First-principles data

Crystal; System; Method; Remark; Transition level above valence band of bixbyite In2O3 (+1/0) [eV]
interstitial oxygen close to the interface of amorphous Al2O3 with the (001) face of In2O3 in the bixbyite structure; 7.5 Å into the bixbyite In2O3 from interface 1, bonded to 1 In + 2 O at charge +2, bonded to 4 In at charge -2; HISS; "one site in one model; the same calculation in HSE06 missed its lab check"; 1.53